Simulation summary

interface between MnSi and a-HfSiO₄ by DFT (r2SCAN) (remark: a learned potential made the glass) => work function of the separated electrode 4.76 eV, ideal work of separation with unrelaxed surfaces 0.697 J/m2
AlSi3 on amorphous Al2O3 by DFT (r2SCAN) (remark: a learned potential made the glass) => work function of the separated electrode 4.45 eV, ideal work of separation with unrelaxed surfaces 2.02 J/m2
interface between RuZr and a-Al₂O₃ by DFT (r2SCAN) (remark: a learned potential made the glass) => work function of the separated electrode 3.33 eV, ideal work of separation with unrelaxed surfaces 2.88 J/m2
Ta3Fe on amorphous HfSiO4 by DFT (r2SCAN) (remark: a learned potential made the glass) => work function of the separated electrode 3.76 eV, ideal work of separation with unrelaxed surfaces 2.36 J/m2
interface between Pt₃Sc and a-Al₂O₃ by DFT (r2SCAN) (remark: a learned potential made the glass) => work function of the separated electrode 4.01 eV, ideal work of separation with unrelaxed surfaces 1.86 J/m2
interface between NbW and a-HfSiO₄ by DFT (r2SCAN) (remark: a learned potential made the glass) => work function of the separated electrode 3.71 eV, ideal work of separation with unrelaxed surfaces 2.17 J/m2
CrY on amorphous Al2O3 by DFT (r2SCAN) (remark: a learned potential made the glass) => work function of the separated electrode 2.97 eV, ideal work of separation with unrelaxed surfaces 2.83 J/m2
interface between TaW and a-ZrO₂ by DFT (r2SCAN) (remark: a learned potential made the glass) => work function of the separated electrode 4.09 eV, ideal work of separation with unrelaxed surfaces 3.45 J/m2